First-principles data

## amorphous In-Ga-Zn-O (In:Ga:Zn = 5:1:6), Zn atom (bonded to 3 O and 1 H; to 4 O without the defect; 1.72 Å from the defect) at an O vacancy holding one H (charge +1; as H on metal; the missing O was bonded to 1 In, 1 Ga and 1 Zn; nearest metals Zn at 1.8 Å, Ga at 2.0 Å, In at 2.7 Å, Zn at 3.3 Å and Zn at 3.4 Å)
DFT (r2SCAN) results
remark: not checked against measurements; a learned potential made the glass; without the cell's charged background, about 0.2 eV higher per unit of positive charge; with the core hole its sign may differ
ΔE<sub>B</sub>(Zn 1s, initial state) with respect to the pristine-film Zn average: 0.57 eV
initial-state Zn 1s core-level shift (CLS) from the same atom's binding energy in the pristine structure: 0.61 eV

## dipolar dissociation (DD) channel e⁻ + VH<sub>2</sub> → H⁻ + [VH]⁺ + e⁻ (gas phase)
B2GP-PLYP-D3(BJ)//ωB97X-D3(BJ) results
remark: not checked against measurements
reaction threshold energy from thermochemistry at 0 K: 8.82 eV

## AlI3 adsorbed on Al-terminated θ-CuAl2(001) precovered with 3.8 (Cp) per nm², 1.83 nm² cell
RPBE//rev-vdW-DF2 results
remark: the same calculation in rev-vdW-DF2 missed its lab check on clean surfaces; the surface itself rearranges; the search may have missed a lower arrangement of the layer
surface binding energy of the adsorbate, E<sub>b</sub> (negative if bound): -0.21 eV

## aqueous cleavage of the Hf-O bond of Hf(OH)3-OAl(OH)2(H2O) (a cluster model of doped or mixed HfO2) by HF2⁻, 3 additional explicit waters, etchant concentration 1 mol L⁻¹, via initial coordination of the entering ligand to the metal, not the lowest route located
r²SCAN-D4/SMD//B3LYP-D4 results
remark: this method missed its lab check; the metal has fewer neighbors than in many solids, so may react far more easily than its film; the metal may hold too few waters; ωB97M-V's barriers on metals are below measured ones; forms with a further bridge, which can be much lower, were left out
largest free energy barrier at 25 °C measured from the reactants or any preceding minimum: 60.4 kJ mol⁻¹

## a-InGaZnO<sub>4</sub>, O atom (bonded to 3 In and 1 Zn at 2.03 to 2.24 Å), sample 5, generated by quenching, no defect introduced
HSE06 on r²SCAN geometries results
remark: such values missed their lab check; a learned potential made the glass
¹⁷O QCC (C_Q): 2.98 MHz

## gaseous SeH(OMe), name: hydrido(methoxo)selenium
ωB97X-D3(BJ) results
Se–H distance (center to ligand): 1.474 Å
R_Se–O: 1.789 Å
H–Se–O angle: 96 degrees

## w-AlN, interstitial C atom, charge +4, atom: C with 3 N at 1.38 Å and 3 Al at 2.20 Å, part of the defect
HSE06 ΔSCF on r²SCAN geometries results
remark: such values missed their lab check
C 1s XPS chemical shift vs. C on the N site (q = -1): 11.34 eV

## monoclinic HfO2 [P21/c], C on O's site next to interstitial H, charge +3, at a 3-fold site of O, C1 symmetry, local vibrational mode: the 4th highest of 5
DFT (r2SCAN) results
remark: its lab check passed, but had no case like this
harmonic frequency: 960 1/cm
ω<sub>harm</sub> (¹²C → ¹³C at the defect's C): 938 1/cm
harmonic wavenumber after ¹⁶O → ¹⁸O isotopic substitution of one oxygen atom 1.43 Å from the defect's carbon: 946 1/cm

## B-Nb<sub>2</sub>O<sub>5</sub> [C2/c, monoclinic], interstitial B atom
hybrid DFT (HSE06) results
remark: a lower state may be missing; this method missed its lab check on levels
emission linewidth at room temperature for hole capture by the +2 charge state: 0.67 eV

## gas-phase abstraction Ir(acac)(CO)2 + Cl → Ir(CH3C(O)CHC(CH2)O)(CO)2 + HCl, acac: acetylacetonate
PW6B95-D3(BJ)//ωB97X-D3(BJ) results
remark: the same calculation in ωB97M-V missed its lab check on transition metals' reaction enthalpies
reaction enthalpy ΔH<sub>r</sub> (298 K): -42.2 kJ mol⁻¹

## AlN (wurtzite), Be content 12.5% and Hf content 12.5% of cation sites, cell and ions relaxed to zero stress, single Al<sub>36</sub>Be<sub>6</sub>Hf<sub>6</sub>N<sub>48</sub> SQS cell
r²SCAN+rVV10 results
stiffened longitudinal acoustic velocity along c: 8.45 km s⁻¹

## bare Mo(110), MoO2Cl2 adsorbed on a full inhibitor layer of N,N-dimethylaniline (bound by PhNMe2 → C8H10N* + ½ H2; 2.0 per nm²), less one molecule per cell,, 1.54 nm² cell
transition-state theory on rev-vdW-DF2//r²SCAN+rVV10 results
remark: not checked against measurements; with estimated vibrations
activation energy for molecular desorption from the Arrhenius equation at 400 °C: 4.11 eV
base-10 logarithm of the rate constant for desorption of the intact molecule in s⁻¹ at 250 °C: -21.4
base-10 logarithm of the rate constant for desorption of the intact molecule in s⁻¹ at 400 °C: -12.6
base-10 logarithm of the rate constant for desorption of the intact molecule in s⁻¹ at 550 °C: -7.0

## gas-phase ligand exchange Al(CH3CH(CH3)O)(CH3)2 + SiH2Cl2 → Al(CH3CH(CH3)O)(CH3)Cl + SiH2ClCH3
transition-state theory with Eckart tunneling on PBE0-D3(BJ)//ωB97X-D3(BJ) results
remark: not checked against measurements
log10 of the bimolecular rate constant in cm³/(molecule·s) at 100 °C (high-pressure limit): -24.9
log10 of the bimolecular rate constant in cm³/(molecule·s) at 200 °C (high-pressure limit): -23.1
log10 of the bimolecular rate constant in cm³/(molecule·s) at 300 °C (high-pressure limit): -21.8
log10 of the bimolecular rate constant in cm³/(molecule·s) at 400 °C (high-pressure limit): -20.9

## β-Si<sub>3</sub>N<sub>4</sub> [P6<sub>3</sub>/m, hexagonal], O dopant on a N site, N position 2c on the triad axis, defect charge -1, n<sub>defect</sub> = 1 × 10²⁰ cm⁻³, carrier–phonon scattering omitted, orientation-averaged
HSE06 (partly with r²SCAN force constants) + T-matrix and Boltzmann transport results
remark: the same calculation in r2SCAN missed its lab check on dopants that give free carriers; the defect's scattering is probably a little low; this method makes the pure crystal's conductivity far too high
extra thermal resistivity at room temperature: 4.0 m K/kW

## L10 PdZn [P4/mmm, tetragonal], after r2SCAN structural relaxation
DFT (r2SCAN) results
ρλ along the a axis at constant λ: 14.6 ×10⁻¹⁶ Ω m²
ρ₀λ product along c (constant mean free path approximation): 7.26 ×10⁻¹⁶ Ω m²
ρ<sub>0λ</sub> from the directionally averaged conductivity in the constant-mean-free-path approximation: 10.9 ×10⁻¹⁶ Ω m²

## the aqueous cleavage of the Si-Ge bond of SiHF2-GeH3 (a cluster model of SiGe) by HF, 3 further explicit waters, etchant at 1 mol/L, associative path
ωB97M-V/C-PCM//B3LYP-D4 results
remark: this method missed its lab check; ωB97M-V's barriers for Ge and SiGe are far above those from measured etch rates
largest free energy barrier at 25 °C measured from the reactants or any preceding minimum: 75.8 kJ mol⁻¹
log10 of the Eyring rate constant per bond (s⁻¹) at 25 °C and 1 M etchant: -0.5